DFT results

InP (indium monophosphide), defect pair of beryllium on the indium site and tin on the indium site, charge 0, Cs symmetry, local vibrational mode: the 2nd highest of 6 / RPBE at r2SCAN's lattice / harmonic mode frequency ω (64-site supercell, Brillouin zone sampled at one point) 470 1/cm
Si(100)-2×1 saturated with one NH$_{2}$ and one H per dimer (NH$_{2}$ groups aligned on one side of the row), band of the wag of NH2 bonded to Si (4 modes per cell) at the reacting site before the step N-H* + HfCl4 → N-HfCl3* + HCl, 1.2 nm² cell / rev-vdW-DF2 / harmonic vibrational frequency (intensity-weighted average) 523 1/cm
(101) surface of α-cristobalite SiO$_{2}$ with 4.9 Q³ silanols/nm², band of the scissor of CH2 bonded to C and N (mixed with the antisymmetric deformation of CH3 bonded to C; 2 modes per cell) at the reacting site after the step O-H* + SiMe3(NEt2) → O-SiMe2(NEt2)* + CH4, 1.6 nm² cell / rev-vdW-DF2 (remark: such values missed their lab check in r2SCAN+rVV10; the product may have lower forms) / harmonic vibrational frequency (intensity-weighted average) 1457 1/cm
ZnO (zinc monoxide), defect pair of silver on the zinc site and aluminum on the zinc site, charge 0, C1 symmetry, local vibrational mode: the 2nd highest of 8 / HSE06 at r2SCAN's lattice (remark: its lab check passed, but had no case like this) / ω$_{harm}$ 695 1/cm
AlAs (aluminium arsenide), defect pair of a vacant arsenic site and an interstitial hydrogen atom, charge 0, C2v symmetry, local vibrational mode: the 3rd highest of 7, a bend or wag of H across its bonds to Al and Al / RPBE at r2SCAN's lattice (remark: the cell may be too small; may depend on the cell's size and k-points) / ω$_{harm}$ 616 1/cm
HfZrO$_{4}$ (hafnium zirconate) (Pc), defect pair of carbon on the oxygen site and yttrium on the hafnium site, polar orthorhombic phase, Hf and Zr in alternate (001) planes, charge -1, at a 4-fold site of O, C1 symmetry, local vibrational mode: the only one, an asymmetric Zr-C-Hf stretch / DFT-r2SCAN (remark: its lab check passed, but had no case like this) / ω$_{harm}$ 847 1/cm / ω$_{harm}$ (¹²C → ¹³C at the defect's C) 820 1/cm
β-Si3N4(10-10) with 4.5 NH2 and 4.5 NH per nm², band of the symmetric C-H stretch of CH3 bonded to N (the higher in wavenumber of 2 such; 3 modes per cell) at the reacting site after the step N-H* + Hf(NMe2)4 → N-Hf(NMe2)3* + HNMe2, 1.3 nm² cell / DFT-PBEsol (remark: such values missed their lab check in r2SCAN+rVV10; the product may have lower forms) / harmonic vibrational frequency (intensity-weighted average) 2846 1/cm
amorphous InGaZnO4 with 6.9 OH per nm², gain peak (mostly the antisymmetric deformation of CH3 bonded to C) in the infrared difference spectrum (after less before, reacting groups only, field normal to the surface, 20 cm-1 line width) of the step O-H* + ZnEt2 → O-ZnEt* + C2H6, 1.2 nm² cell / r2SCAN+rVV10 (remark: such values missed their lab check in r2SCAN+rVV10; one small patch, and a learned potential made the glass; noisy force constants; the product may have lower forms) / harmonic vibrational wavenumber ν̃ 1483 1/cm
A-type lanthanum sesquioxide, defect pair of silicon on the lanthanum site and an interstitial hydrogen atom, charge -2, C1 symmetry, local vibrational mode: the 4th highest of 5, mainly a stretch of O-Si / DFT-r2SCAN (remark: its lab check passed, but had no case like this; the structure may be metastable in r2SCAN) / ω$_{harm}$ 701 1/cm / wavenumber ν̃ in the harmonic approximation (Si-30 replacing Si-28 on the defect's Si site) 694 1/cm / harmonic wavenumber after ¹⁶O → ¹⁸O isotopic substitution of one oxygen atom 1.71 Å from the defect's silicon 680 1/cm
bare Al(111), band of the skeletal bend at N bonded to Al, two C and Hf (mixed with the Hf-N stretch of N bonded to Al, two C and Hf; Al-N stretch of N bonded to Al, two C and Hf; the lower in wavenumber of 2 such; one mode per cell) at the reacting site after the step Hf(NMe2)4 → Hf(NMe2)3* + NMe2*, 1.1 nm² cell / rev-vdW-DF2 (remark: such values missed their lab check in r2SCAN+rVV10; the product may have lower forms) / harmonic vibrational wavenumber ν̃ 409 1/cm
ZnSe (zinc monoselenide), defect pair of nitrogen on the selenium site and a vacant selenium site, charge +1, Cs symmetry, local vibrational mode: the highest of 4, mainly a stretch of Zn-N / HSE06 at r2SCAN's lattice (remark: the structure may be metastable in r2SCAN) / harmonic mode frequency ω (64-site supercell, Brillouin zone sampled at one point) 618 1/cm
hydroxylated m-HfO$_{2}$($\bar{1}$11) (2.3 terminal OH and 2.3 μ-OH per nm²), band of the bend of CH bonded to two C and Ru (the 2nd highest in wavenumber of 6 such; one mode per cell) at the reacting site after the step O-H* + RuCp2 → O-Ru(C5H5)* + CpH, 1.3 nm² cell / DFT-PBEsol (remark: such values missed their lab check in r2SCAN+rVV10; the product may have lower forms) / harmonic vibrational wavenumber ν̃ 1223 1/cm
ZnTe (zinc telluride), defect pair of aluminum on the zinc site and an interstitial hydrogen atom, charge 0, C3v symmetry, local vibrational mode: the 3rd highest of 3, 2-fold degenerate / DFT-r2SCAN / ω$_{harm}$ 318 1/cm / harmonic mode frequency ω (64-site supercell, Brillouin zone sampled at one point) 313 1/cm
alpha-Al2O3 (R-3c), N on O's site next to Si on Al's site, charge -2, C1 symmetry, local vibrational mode: the only one, shared by the defect's N and Si / HSE06 at r2SCAN's lattice (remark: its lab check passed, but had no case like this) / ω$_{harm}$ 1001 1/cm
bare Rh(111), band of the antisymmetric N-H stretch of NH2 bonded to N and Rh (one mode per cell) at the reacting site after the step N2H4 → NHNH2* + H* (N2H4 dissociates at a bond to H), 1.0 nm² cell / rev-vdW-DF2 (remark: such values missed their lab check in r2SCAN+rVV10; the product may have lower forms) / harmonic vibrational wavenumber ν̃ 3346 1/cm
GaAs (gallium monoarsenide), defect pair of magnesium on the gallium site and an interstitial lithium atom, charge 0, C2v symmetry, local vibrational mode: the 3rd highest of 6 / PBEsol at r2SCAN's lattice / harmonic mode frequency ω (64-site supercell, Brillouin zone sampled at one point) 372 1/cm
4H-carborundum, defect pair of magnesium on the silicon site and an interstitial fluorine atom, 4H polytype, charge 0, Cs symmetry, local vibrational mode: the highest of 6, mostly of atoms other than the defect's F and Mg / HSE06 at r2SCAN's lattice (remark: may lie within the host's longitudinal optical band) / ω$_{harm}$ 983 1/cm
Ru(0001) with no preadsorbed species, gain peak (mostly the rock of CH3 bonded to C) in the infrared difference spectrum (after less before, reacting groups only, field normal to the surface, 20 cm-1 line width) of the step AlMe2(OiPr) → AlMe(OiPr)* + Me*, 1.0 nm² cell / r2SCAN+rVV10 (remark: such values missed their lab check in r2SCAN+rVV10; the product may have lower forms) / harmonic vibrational wavenumber ν̃ 1116 1/cm
tungstenite (tungsten(IV) sulfide) (P6$_{3}$/mmc), defect pair of nitrogen on the sulfur site and tantalum on the tungsten site, 2H polytype, at the measured lattice, charge -1, Cs symmetry, local vibrational mode: the 2nd highest of 4, mainly a stretch of Ta-N / RPBE / ω$_{harm}$ 590 1/cm
AlN(10-10), with one NH2 on each top Al and one H on each top N, band of the N-H stretch of NH bonded to Al and Hf (one mode per cell) at the reacting site after the step N-H* + N-Hf(NH2)3* → (N)2Hf(NH2)2* + NH3 (earlier: HfCl4 binds at N-H and loses Cl as HCl, then NH3 replaces the grafted group's Cl with NH2, releasing HCl (three times)), 0.9 nm² cell / DFT-PBEsol (remark: the product may have lower forms) / harmonic vibrational wavenumber ν̃ 3463 1/cm
cubic BAs (F-43m), vacancy of B next to interstitial H, charge 0, C3v symmetry, local vibrational mode: the highest of 2, mainly a stretch of As-H / DFT-r2SCAN / ω$_{harm}$ 2134 1/cm / harmonic mode frequency ω (64-site supercell, Brillouin zone sampled at one point) 2117 1/cm / harmonic frequency with the defect's H replaced by D 1519 1/cm
Mo(110) with no preadsorbed species, band of the antisymmetric deformation of CH3 bonded to C (2 modes per cell) at the reacting site after the step Pt(MeCp)Me3 → Pt(MeCp)Me2* + Me*, 1.1 nm² cell / r2SCAN+rVV10 (remark: such values missed their lab check in r2SCAN+rVV10; other bonds also changed, which the equation doesn't show; the product may have lower forms) / harmonic vibrational frequency (intensity-weighted average) 1461 1/cm / harmonic wavenumber with deuterium substituted for hydrogen 1050 1/cm
GaN (gallium mononitride), defect pair of boron on the gallium site and calcium on the gallium site, charge 0, Cs symmetry, local vibrational mode: the highest of 9, mainly a stretch of N-B / PBEsol at r2SCAN's lattice / ω$_{harm}$ 1091 1/cm
ZrSiO4 (I41/amd), vacancy of O next to interstitial H, charge -3, C1 symmetry, local vibrational mode: the 3rd highest of 3, in a phonon gap / DFT-r2SCAN (remark: its lab check passed, but had no case like this; may lie within the host's longitudinal optical band) / ω$_{harm}$ 707 1/cm